DFT results

| crystal | space group | system | theory | remark | E_surf [J m-2] |
|---|---|---|---|---|---|
| tetragonal TiW7(2 0 1) slab | #123 | - | r2SCAN+rVV10 | - | 4.07 |
| rhombohedral Bi2S3(0001) slab | #166 | - | r2SCAN+rVV10 | - | 0.14 |
| TmCoO3 | Pnma | (100) surface, no spin | r2SCAN+U | - | 2.00 |
| orthorhombic Cs2TeS2(0 1 0) slab | #36 | - | r2SCAN+rVV10 | - | 0.29 |
| monoclinic Zr4N5(3 1 -2) slab | #12 | - | r2SCAN | - | 1.36 |
| monoclinic Sr2CaTeO6(1 0 0) slab | #14 | - | r2SCAN | - | 1.31 |
| monoclinic Zr2PtSi2(0 0 1) slab | #12 | - | r2SCAN | - | 1.90 |
| cubic Sc3TlO(1 0 0) slab | #221 | - | r2SCAN+rVV10 | - | 1.37 |
| orthorhombic SmPd2Ge(1 0 1) slab | #62 | - | r2SCAN | - | 1.25 |
| rhombohedral Zr3NbCo8(10-11) slab | #160 | - | r2SCAN | - | 2.36 |
| V2SnC MAX phase(10-12) slab | - | - | PBEsol | - | 1.80 |
| tetragonal Sc4Al2O(0 0 1) slab | #139 | - | r2SCAN | - | 0.81 |
| orthorhombic Ho2Mg(1 3 1) slab | #63 | - | r2SCAN+rVV10 | - | 1.21 |
| Ho4MgS7 | C2/m | (10-1) surface | r2SCAN+rVV10 | perhaps lowered by a distortion | 0.86 |
| monoclinic Mg2NiNb2O8(0 1 0) slab | #15 | - | r2SCAN | - | 1.17 |
| monoclinic Bi3Se2S2(2 0 1) slab | #12 | - | r2SCAN+rVV10 | perhaps lowered by a distortion | 0.27 |
| monoclinic C6O2N4F6(0 1 1) slab | #14 | - | r2SCAN+rVV10 | - | 0.13 |
| monoclinic SrLaNiRuO6(1 1 1) slab | #7 | - | r2SCAN | - | 1.39 |
| rhombohedral CsBrF6(11-20) slab | #148 | - | r2SCAN+rVV10 | - | 0.17 |
| monoclinic CsCo3O6(0 0 1) slab | #12 | - | r2SCAN | - | 0.34 |
| FeBe5 | F-43m | (311) surface | r2SCAN | - | 2.20 |
| triclinic CaAsP2(0 1 0) slab | #2 | - | r2SCAN | - | 0.46 |
| rhombohedral Ag6(TeO6)(O2) | #148 | (10-11)-oriented surface | r2SCAN | - | 0.48 |
| rhombohedral Sc3N2(01-18) slab | #166 | - | r2SCAN | - | 1.36 |